Simulation summary

At the r²SCAN+rVV10 level, the band of the rock of CH3 bonded to Si (the highest in wavenumber of 3 such; 2 modes per cell) at the reacting site after the step O-H* + SiMe3(NMe2) → O-SiMe2(NMe2)* + CH4 on a-SiO2 (4.1 OH/nm²) (1.5 nm² supercell) (remark: one small patch, and a learned potential made the glass; noisy force constants; the product may have lower forms) shows a participation of the named motion in the band of 75 %.